DFT results

At the r²SCAN level, Hf<sub>2</sub>Sn in I4/mmm, No. 139 (+3% (001) biaxial strain) shows a lattice constant a of 3.773 Å, a lattice constant c of 9.485 Å, a density of 11.70 g/cm³, a mean distance to the nearest neighbour of 3.090 Å, a shortest distance from Sn to its first shell of neighbours of 3.090 Å and a longest distance from Sn to its first shell of neighbours of 3.773 Å.

According to r²SCAN, FeCoSi in P6<sub>3</sub>/mmc, No. 194 has a volume of 11.1 Å³ per atom.

According to LDA, CsCl-type RhIn ((001) plane strained biaxially by +3%, remaining dimensions unchanged) has a density of states within about 0.2 eV of the Fermi level of 0.594 states/eV per atom and a mean Fermi velocity of 3.831 10⁵ m/s.

According to HISS, UCu<sub>2</sub>P<sub>2</sub>O<sub>10</sub> in C2/m, No. 12 has a net moment of 0.00 μB per atom.

At the PBEsol level, NiPtSe<sub>2</sub> in Pnnm, No. 58 (in the unit cell of NiPdSe<sub>2</sub>) shows a density of states within about 0.2 eV of the Fermi level of 0.566 states/eV per atom.

According to MACE-MPA-0 (machine-learned potential), SrPdBi<sub>2</sub>O<sub>6</sub> in R3, No. 146 (remark: doubtful: the cell is unstable against strain in DFT) has a bulk modulus of 93 GPa.

According to PET-OMAD-S (machine-learned potential), Mg<sub>2</sub>HgBN<sub>3</sub> in I4/mmm, No. 139 has an energy of formation of -0.32 eV per atom.

At the HSE06 level, MgCd<sub>2</sub>Hg<sub>2</sub>Te<sub>5</sub> in Imm2, No. 44 (+4.5% (001) biaxial strain) shows a calculated smallest direct gap of 0.768 eV, an energy relative to the unstrained cell of 16.56 meV/atom and a mean in-plane stress, positive in tension of 1.673 GPa.